With RPBE on r2SCAN+rVV10 geometries, we obtain for one Mn atom on free-standing monolayer 1H-MoSe2 with O in place of one Se of the upper face (remark: the same calculation in r2SCAN+rVV10 missed its lab check) an E_b at the lowest-energy site, relative to the free atom (positive = bound) of 0.68 eV, an energy at the top of the pass-through barrier, relative to the atom far from the sheet of 1.22 eV, a most favourable site energy, adatom on the perfect sheet taken as zero of -0.51 eV and an energy difference between the penetration transition state and an adatom on the pristine sheet, positive if the transition state is higher of 1.39 eV.
Calculations on the C2H4/W(110) adsorption system with r2SCAN+rVV10//rev-vdW-DF2 (remark: the same calculation in rev-vdW-DF2 missed its lab check on binding energies) yield a Gibbs adsorption energy within the harmonic approximation at 200 °C and 10 Pa of -1.04 eV, a Gibbs adsorption energy within the harmonic approximation at 300 °C and 10 Pa of -0.78 eV and a Gibbs adsorption energy within the harmonic approximation at 400 °C and 10 Pa of -0.53 eV.
Calculations on the elementary step CH2N* + * → CH2* + N* on RuAl(100) with Al termination with optB88-vdW//rev-vdW-DF2 (remark: the same calculation in rev-vdW-DF2 missed its lab check) yield an activation energy from the adsorbed reactant of 1.69 eV.
Calculations on the [Cu(C2H3O2)(H2O)5]⁺ cation in water (octahedral, doublet, ligand bound by 1 carboxyl O; ligand, in any protonation state: acetate) with ωB97M-V/SMD//B3LYP-D4 with no outer waters yield a Cu–O(carboxyl) Wiberg bond index of 0.26, a Cu–O_w Wiberg bond index (min) of 0.06 and a highest WBI among the Cu–H2O bonds of 0.19.
Calculations on the fcc Cu(111) / 4 atomic planes of CsCl-type RuAl(110) / fcc Cu(111) junction (listed from the bottom up, matched at 18:8:18 surface cells, strained by up to 1.6%, close-packed rows parallel, the two leads aligned) with DFT-r2SCAN (remark: an idealized interface) yield an interlayer spacing between the RuAl and the upper Cu of 2.23 Å, a minimum Al-Cu distance at the interface between the RuAl and the upper Cu of 2.46 Å and a minimum Ru-Cu distance at the interface between the RuAl and the upper Cu of 2.45 Å.
Calculations on the Langmuir–Hinshelwood reaction of Ta(NH2)I4* with H* yielding Ta(NH2)I3* and HI* on N-terminated epsilon-TaN(10-11) with optB88-vdW//rev-vdW-DF2 (remark: the same calculation in rev-vdW-DF2 missed its lab check; close to its periodic image, so may depend on the cell's size; the barrier may be far too high, as the path may not begin at the reactant's lowest pose; no saddle, and the path may rise further) yield a forward barrier on the proposed reaction coordinate, measured from the reactants adsorbed apart from each other of 3.35 eV.
Calculations on the Σ59 (553)[1-10] symmetric tilt grain boundary in CsCl-type IrAl with PBEsol + Landauer transport (remark: the same calculation in r2SCAN missed its lab check on pure metals' clean boundaries; may not be converged) yield a specific resistance (resistance × area) of 7.99 fΩ m², an average probability of electron reflection of 72.2 % and an area-normalized Landauer conductance of 0.09039 ×10¹⁵ S/m².
With r2SCAN-D4/SMD//B3LYP-D4 with no outer waters, we obtain for the equilibrium in water between reactants [MoO3F(H2O)]⁻ + HF and products [MoO2F2(OH)]⁻ + H2O (remark: not checked against measurements, and ωB97M-V/SMD's mean absolute error on binding constants is 8.1 log units) a base-10 logarithm of the equilibrium constant at 25 °C of 6.0.